First-principles data

Crystal, Space group, Case, Method, Remark, Calculated band gap [eV]
BaCdO2(001), Pnma, 11.9 Å thick film, HSE06, -, 2.67
RbCuTe3(001), C2/c, 3.8 Å thick film, HSE06, -, 1.55
Rh4Cu5, I4/mmm, -, PBEsol+DMFT, -, 0.00
Mg3HfZr2Ni3, Amm2, -, AM05, -, 0.00
Li3Tl2Br5(010), C2/m, 6.3 Å thick film, HSE06, -, 4.12
ScAl3As4S16, I-4, -, GW (G0W0@PBEsol), -, 3.03
BaCu2InSe4, I-42m, -, HSE06, -, 0.00
Y3PtIn5(10-10), P-62m, 12.8 Å thick film, HSEsol, -, 0.00
K5LiSbAs, R3m, -, HSE06, -, 1.02
Zr2Sn, -, "slab model of the (100) surface, about 8 Å thick, with germanium in place of the outermost tin", HSE06, -, 0.00
In3B2P2As3, Imm2, -, PBEsol, doubtful: it relaxed to a cell whose proportions differ from the given one's by over 8%, 0.00
alpha-HoSF(100), -, 7.5 Å thick film, r2SCAN, doubtful: the cell isn't fully relaxed, 1.24
LaZnSi(11-20), P-6m2, 4.2 Å thick film, HSE06, -, 0.00
W2S3Se, P21/m, "sheet, 2 layers", vdW-DF-cx, -, 1.29
IrPtSi, P4/nmm, -, HSE12, -, 0.00
TiWNi2Si2(010), P2_1/m, 7.2 Å thick film, HISS, -, 0.00
SrCaCr2O8, I-4m2, "(100) surface, 11.1 Å film", HSEsol, -, 3.91
Sr2YCu3O6, -, "(101) film, about 11 Å thick (on the ordered crystal's own axes), with Au for the outermost Cu", r2SCAN, -, 0.00
Sc3Si5, P-62m, -, r2SCAN, -, 0.00
Hf4Ti2SiGe3, Cm, -, HSE06, -, 0.00
AgBi2S3F, P21/m, "(010) surface, 3.9 Å film", HSEsol+SOC, -, 2.25
thortveitite-type Mn2As2O7(110), -, 10.4 Å thick film, PBEsol, not the ground state, 0.63
InGa2BAs4(11-20), R3m, 5.9 Å thick film, HSE06, -, 0.67
ZrRu2Si2, I4/mmm, -, HSE06, -, 0.00